Simulation summary

* 4Hb-tantalum disulfide (P6_3/mmc, hexagonal), nitrogen-for-sulfur substitution (N_S) (site 1 of 2), on 1 of 24 sublattice sites: OFR2 (remark: doubtful: it includes the strain energy of another functional's geometry) substitution energy 0.5 eV
* La3Pt4Zn4 (C2/m), Ga substituting for Zn, 1 in 12: N12 (remark: doubtful: it includes the strain energy of another functional's geometry) substitution energy -0.6 eV
* 4H-niobium diselenide, bromine-for-selenium substitution (Br_Se) (site 1 of 4), on 1 of 24 sublattice sites: rev-vdW-DF2 substitution energy -0.6 eV
* MAX-phase Ti2GaC, molybdenum-for-titanium substitution (Mo_Ti), on 1 of 16 sublattice sites: r2SCAN+SOC substitution energy 0.8 eV
* Y2Ir3Ga (P6_3/mmc, hexagonal), silicon-for-gallium substitution (Si_Ga), on 1 of 6 sublattice sites: DFT-r2SCAN substitution energy -0.7 eV
* SrNiSi2 (R-3m), As substituting for Si, 1 in 16: DFT-HSE06 substitution energy -0.2 eV
* Ni5GeSi (P4/mmm, tetragonal), indium-for-germanium substitution (In_Ge), on 1 of 4 sublattice sites: optB88-vdW (remark: doubtful: it includes the strain energy of another functional's geometry) substitution energy 0.5 eV
* Cd3Zn2S2Se3 (Cm, monoclinic), arsenic-for-selenium substitution (As_Se) (next to 1 Cd and 3 Zn), on 1 of 9 sublattice sites: r2SCAN+D3(BJ) substitution energy 2.2 eV
* LaAgOSe (P4/nmm, tetragonal), calcium-for-silver substitution (Ca_Ag), on 1 of 8 sublattice sites: DFT-PBEsol substitution energy -1.2 eV
* BeZnS2 (Pna2_1, orthorhombic), aluminum-for-zinc substitution (Al_Zn), on 1 of 8 sublattice sites: DFT-HSE06 substitution energy 2.0 eV
* Sr2InSn (P2_1/m, monoclinic), lanthanum-for-strontium substitution (La_Sr) (next to 4 In and 3 Sn), on 1 of 16 sublattice sites: DFT-HSE06 substitution energy -0.4 eV
* Cs3RbK2Bi2 (P3m1, trigonal), barium-for-rubidium substitution (Ba_Rb), on 1 of 4 sublattice sites: DFT-r2SCAN substitution energy -0.1 eV
* Sr4Zr4O11 (P1, triclinic), tantalum-for-zirconium substitution (Ta_Zr) (site 4 of 4), on 1 of 8 sublattice sites: DFT-PBEsol substitution energy 2.3 eV
* Hf5Ti2C7 (P-1, triclinic), oxygen-for-carbon substitution (O_C) (site 2 of 4), on 1 of 14 sublattice sites: MS-PBEl (remark: doubtful: it includes the strain energy of another functional's geometry) substitution energy -4.1 eV
* TaNb2MoS8 (P1, triclinic), antimony-for-niobium substitution (Sb_Nb) (site 2 of 2), on 1 of 4 sublattice sites: r2SCAN+rVV10 substitution energy 5.1 eV
* Ti2CoCu (Fm-3m, cubic), cadmium-for-copper substitution (Cd_Cu), on 1 of 8 sublattice sites: DFT-HSE06 substitution energy 1.2 eV
* Mg3CdO4 (Pmn2_1, orthorhombic), gallium-for-magnesium substitution (Ga_Mg) (site 1 of 2), on 1 of 12 sublattice sites: DFT-r2SCAN substitution energy 2.4 eV
* hexagonal tungsten disilicide (P6_222, hexagonal), antimony-for-silicon substitution (Sb_Si), on 1 of 18 sublattice sites: DFT-r2SCAN substitution energy 3.5 eV
* YSeF (P21/m), I substituting for Se (site 4 of 4), 1 in 16: DFT (LDA) (remark: doubtful: it includes the strain energy of another functional's geometry) substitution energy 1.2 eV
* IrN2 (iridium pernitride) (P2_1/c, monoclinic), arsenic-for-nitrogen substitution (As_N) (site 1 of 2), on 1 of 32 sublattice sites: optB88-vdW (remark: doubtful: it includes the strain energy of another functional's geometry) substitution energy 2.2 eV
* Y2Pt4Ga3Si (C222), Pb substituting for Ga (4-fold site), 1 in 9: PET-OMAD-S (machine-learned potential) substitution energy 2.2 eV
* CrF5 (chromium pentafluoride) (Pbcm, orthorhombic), tantalum-for-chromium substitution (Ta_Cr), on 1 of 4 sublattice sites: r2SCAN+rVV10 (remark: doubtful) substitution energy -6.2 eV
* Sr2PdZnAl6 (R-3), Pb substituting for Al, 1 in 24: DFT-HSE06 (remark: doubtful: it includes the strain energy of another functional's geometry) substitution energy 0.9 eV
* YMnCrSi2 (I-4m2), Ti substituting for Mn, 1 in 5: DFT-HSE06 substitution energy -0.3 eV
* AgInSn2 (P4/mmm, tetragonal), lead-for-silver substitution (Pb_Ag), on 1 of 9 sublattice sites: AM05 (remark: doubtful: it includes the strain energy of another functional's geometry) substitution energy 0.4 eV
* Hf2PdNi3Al2 (P-4m2), Fe substituting for Ni (site 2 of 3), 1 in 12: DFT-PBEsol substitution energy 0.4 eV
* TaNb2CN2 (P-6m2), Zr substituting for Nb (next to 3 C and 3 N), 1 in 16: DFT-r2SCAN substitution energy -0.6 eV
* Mg4Au2Zn (R-3m), Sn substituting for Zn, 1 in 7: DFT (LDA) (remark: doubtful: it includes the strain energy of another functional's geometry) substitution energy 0.4 eV
* Zr2NbRh (P4/mmm, tetragonal), palladium-for-rhodium substitution (Pd_Rh), on 1 of 8 sublattice sites: DFT-r2SCAN substitution energy 0.2 eV
* BaZrAs2O8 (P-3, trigonal), silicon-for-arsenic substitution (Si_As), on 1 of 6 sublattice sites: DFT-PBEsol substitution energy -2.5 eV
* cubic magnesium germanide, bismuth-for-magnesium substitution (Bi_Mg), on 1 of 32 sublattice sites: BLYP (remark: doubtful: it includes the strain energy of another functional's geometry) substitution energy 2.2 eV
* BN (boron nitride) (F-43m, cubic), iron-for-boron substitution (Fe_B), on 1 of 27 sublattice sites: r2SCAN-L substitution energy 7.2 eV